Calculated properties

a-SiO$_2$ with a surface OH coverage of 4.1 per nm², reaction O-H* + HfCp(NMe2)3 → O-Hf(C5H5)(NMe2)2* + HNMe2 (HfCp(NMe2)3 = (cyclopentadienyl)tris(dimethylamido)hafnium) at a full inhibitor layer of butylphosphonic acid (bound by BuPO3H2 + OH* → PC4H10O3* + H2O; 3.4 per nm²), less one molecule per cell,, 1.45 nm² cell, gas at 10 Pa / transition-state theory on optB88-vdW//r²SCAN+rVV10 (remark: not checked against measurements; a spectator ligand has slipped on or left its metal; one patch of a glass that a learned potential made; the slab has a lower form; with estimated vibrations) / log10 of the rate constant from the adsorbed state in s⁻¹ at 250 °C: -0.9
amorphous Si$_3$N$_4$ with surface densities of 4.3 NH$_2$ and 4.3 NH per nm², reaction RuCpEt(CO)2 → Ru(C5H5)Et(CO)* + CO (RuCpEt(CO)2 = dicarbonyl(cyclopentadienyl)(ethyl)ruthenium), 1.16 nm² cell, gas at 10 Pa / transition-state theory on ωB97M-V//r²SCAN+rVV10 (remark: r2SCAN+rVV10 missed its lab check on sticking probabilities; an approximate top, which may be no true saddle; its edge-sharing tetrahedra may be unusually reactive; one patch of a glass that a learned potential made; the slab has a lower form; with estimated vibrations) / log10 of the rate constant from the adsorbed state in s⁻¹ at 250 °C: -6.0
clean ruthenium (0001) surface, reaction Hf(NMe2)4 → Hf(NMe2)3* + NMe2* (Hf(NMe2)4 = tetrakis(dimethylamido)hafnium) at a full inhibitor layer of pivalic acid (bound by tBuCOOH → C5H9O2* + ½ H2; 3.8 per nm²), less one molecule per cell,, 1.57 nm² cell, gas at 10 Pa / transition-state theory on rev-vdW-DF2//r²SCAN+rVV10 (remark: not checked against measurements; from a constrained structure, not a true saddle; the inhibitors move aside, over an unknown barrier; with estimated vibrations) / log10 of the rate constant from the adsorbed state in s⁻¹ at 250 °C: -27.5
a-Al$_2$O$_3$ with a surface OH coverage of 7.2 per nm², reaction O-H* + AlMe2(OiPr) → O-AlMe(OiPr)* + CH4 (AlMe2(OiPr) = isopropoxodimethylaluminium) at a full inhibitor layer of acetylacetone (enol) (bound by Hacac + OH* → C5H7O2* + H2O; 3.6 per nm²), less one molecule per cell,, 1.11 nm² cell, gas at 10 Pa / transition-state theory on HSE06-D3(BJ)//r²SCAN+rVV10 (remark: not checked against measurements; one patch of a glass that a learned potential made; the slab has a lower form; with estimated vibrations) / log10 of the rate constant from the adsorbed state in s⁻¹ at 250 °C: 4.5
bare W(110), reaction Mo(NMe2)4 → Mo(NMe2)3* + NMe2* (Mo(NMe2)4 = tetrakis(dimethylamido)molybdenum) at a full inhibitor layer of acetic acid (bound by AcOH → C2H3O2* + ½ H2; 7.4 per nm²), less one molecule per cell,, 1.48 nm² cell, gas at 10 Pa / transition-state theory on optB88-vdW//r²SCAN+rVV10 (remark: not checked against measurements; from a constrained structure, not a true saddle; the inhibitors move aside, over an unknown barrier; with estimated vibrations) / log10 of the rate constant from the adsorbed state in s⁻¹ at 250 °C: -32.3
a-HfO$_2$ with a surface OH coverage of 6.7 per nm², reaction [C2H3O2]* + Hf(MeCp)2Me(OMe) → Me* + [C2H3O2]Hf(MeCp)2(OMe)* (Hf(MeCp)2Me(OMe) = methoxo(methyl)bis(methylcyclopentadienyl)hafnium) at a full inhibitor layer of acetic acid (bound by AcOH + OH* → C2H3O2* + H2O; 6.7 per nm²), less one molecule per cell,, 1.19 nm² cell, gas at 10 Pa / transition-state theory on ωB97M-V//r²SCAN+rVV10 (remark: not checked against measurements; one patch of a glass that a learned potential made; with estimated vibrations) / log10 of the rate constant from the adsorbed state in s⁻¹ at 250 °C: -5.4